{"formula": "Al2GaZn9", "sg": "P4/mmm, No. 123", "xc": "r2SCAN", "spectral width of the indefinite-permittivity range [eV]": 0.00, "average interband dielectric loss factor ε″ over the 800–2500 nm band": 26}
{"formula": "Rh2AcSi", "sg": "Cmcm, No. 63", "xc": "r2SCAN", "EFG tensor eigenvalue V_zz for Ac [×10²¹ V/m²]": 8.25, "electric field gradient asymmetry η at the actinium nucleus": 0.21, "EFG tensor eigenvalue V_zz for Si [×10²¹ V/m²]": -1.80, "electric field gradient asymmetry η at the silicon nucleus": 0.00}
{"formula": "Ra2BiCmO6", "sg": "C2/m, No. 12", "xc": "r2SCAN", "total magnetic moment [μB per formula unit]": 0.00}
{"formula": "Y2RhSi3", "sg": "P63/mmc", "xc": "r2SCAN", "interband contribution to ε_2 at 0.5 eV": 32, "interband contribution to ε_2 at 0.75 eV": 34, "interband contribution to ε_2 at 1 eV": 21, "interband contribution to ε_2 at 1.25 eV": 17, "interband contribution to ε_2 at 1.5 eV": 20, "interband contribution to ε_2 at 2 eV": 21}
{"formula": "Au2ScCa", "sg": "P4/mmm, No. 123", "xc": "r2SCAN", "spectral width of the indefinite-permittivity range [eV]": 0.00, "average interband dielectric loss factor ε″ over the 800–2500 nm band": 23}
{"formula": "AlIr2HfSr", "sg": "I-4m2, No. 119", "xc": "r2SCAN", "remark": "metallic, and in good metals electrons carry most of the heat", "electron thermal conductivity k_e at 300 K (WF law) [W/(m K)]": 30, "bulk/shear modulus ratio": 3.03, "speed of longitudinal sound waves [km s⁻¹]": 4.05, "shear-wave speed c_s [km s⁻¹]": 1.94, "average acoustic velocity [km s⁻¹]": 2.18, "Θ_D [K]": 236, "lower limit of lattice thermal conductivity [W/(m K)]": 0.58}
{"formula": "Ga3Pt4Ca2", "sg": "Cmce, No. 64", "xc": "r2SCAN", "ε_1 at 633 nm": -7.0, "imaginary part of the dielectric function at 633 nm": 15}
{"formula": "C4H6CdClN3O3S", "sg": "P-1, No. 2", "xc": "HSE06", "theoretical band gap [eV]": 6.28}